First-principles data

Calculations on monoclinic Y₂O₃ (5 GPa) with DFT-HSE06 yield an onset of strong absorption (10 per μm) of 6.579 eV, a reflectance at 589 nm of 10.59 %, a refractive index at 589 nm of 1.965, an extinction coefficient at 589 nm of 0.000, a refractive index at 193 nm of 2.499 and an extinction coefficient at 193 nm of 0.080. Experiment gives Y2O3 (B, C2/m) at ambient pressure a refractive index of 1.97 (at 589 nm).

With DFT-PBEsol, we obtain for LaCu₂BiO₂Te₂ (Cmm2, No. 35) an onset of strong absorption (10 per μm) of 1.511 eV, a reflectance at 589 nm of 40.47 %, a refractive index at 589 nm of 4.086, an extinction coefficient at 589 nm of 1.260, a refractive index at 193 nm of 1.482 and an extinction coefficient at 193 nm of 2.240.

Calculations on Ga₇P₂As₃Sb₂ (Cm, No. 8) (2 GPa) with DFT-PBEsol yield an onset of strong absorption (10 per μm) of 1.819 eV, a reflectance at 589 nm of 43.80 %, a refractive index at 589 nm of 4.548, an extinction coefficient at 589 nm of 1.261, a refractive index at 193 nm of 0.993 and an extinction coefficient at 193 nm of 2.597.

Calculations on Nb₂O₅ (Pnma, No. 62) with DFT-r2SCAN yield an onset of strong absorption (10 per μm) of 4.154 eV, a reflectance at 589 nm of 15.52 %, a refractive index at 589 nm of 2.300, an extinction coefficient at 589 nm of 0.000, a refractive index at 193 nm of 1.937 and an extinction coefficient at 193 nm of 1.289. When Nb2O5 (B, C2/c) is measured, the refractive index is 2.64 (at 632.8 nm).

With r2SCAN+D3(BJ), we obtain for Ga₂Al₃B₃N₈ (P6̄m2, No. 187) an onset of strong absorption (10 per μm) of 3.603 eV, a reflectance at 589 nm of 13.94 %, a refractive index at 589 nm of 2.192, an extinction coefficient at 589 nm of 0.023, a refractive index at 193 nm of 1.952 and an extinction coefficient at 193 nm of 1.173.

Calculations on MnMoO₄ (P4/nbm, No. 125) (with the lattice vectors of CaMoO₄) with DFT-r2SCAN yield an onset of strong absorption (10 per μm) of 3.197 eV, a reflectance at 589 nm of 18.88 %, a refractive index at 589 nm of 2.537, an extinction coefficient at 589 nm of 0.016, a refractive index at 193 nm of 2.166 and an extinction coefficient at 193 nm of 1.237. Experimentally, unstrained MnMoO4 (C2/m) has a refractive index of 2.11 (mean index, strongly birefringent).

Calculations on Rb₂TlCl₅ (I4mm, No. 107) (with the lattice vectors of Cs₂TlCl₅) with r2SCAN+D3(BJ) yield an onset of strong absorption (10 per μm) of 3.414 eV, a reflectance at 589 nm of 7.206 %, a refractive index at 589 nm of 1.734, an extinction coefficient at 589 nm of 0.000, a refractive index at 193 nm of 1.661 and an extinction coefficient at 193 nm of 0.065.

Calculations on AgGaSO (P1) (P1 order with 55% unlike pairs) with DFT-r2SCAN (remark: doubtful: a label or description may not fit the structure that was computed) yield an onset of strong absorption (10 per μm) of 2.981 eV, a reflectance at 589 nm of 18.78 %, a refractive index at 589 nm of 2.515, an extinction coefficient at 589 nm of 0.174, a refractive index at 193 nm of 2.335 and an extinction coefficient at 193 nm of 1.271.

With DFT-PBEsol, we obtain for CsInBiH (P3m1, No. 156) (under biaxial strain of +2% in the (0001) plane) an onset of strong absorption (10 per μm) of 1.313 eV, a reflectance at 589 nm of 37.55 %, a refractive index at 589 nm of 3.644, an extinction coefficient at 589 nm of 1.331, a refractive index at 193 nm of 0.649 and an extinction coefficient at 193 nm of 1.429.

Calculations on ordered Cd₀.₂Hg₀.₆Mg₀.₂Se (Imm2, No. 44) (4.5 GPa) with DFT-r2SCAN yield an onset of strong absorption (10 per μm) of 2.145 eV, a reflectance at 589 nm of 26.18 %, a refractive index at 589 nm of 3.023 and an extinction coefficient at 193 nm of 1.638.

Calculations on TlCdF3 (Pm-3m) with DFT-HSE06 yield an onset of strong absorption (10 per μm) of 5.631 eV, a reflectance at 589 nm of 6.168 %, a refractive index at 589 nm of 1.661, an extinction coefficient at 589 nm of 0.000, a refractive index at 193 nm of 2.239 and an extinction coefficient at 193 nm of 0.486.

With DFT-HSE06, we obtain for B₄BiAsSb₂ (Amm2, No. 38) an onset of strong absorption (10 per μm) of 3.262 eV, a reflectance at 589 nm of 29.46 %, a refractive index at 589 nm of 3.374, an extinction coefficient at 589 nm of 0.028, a refractive index at 193 nm of 2.384 and an extinction coefficient at 193 nm of 3.194.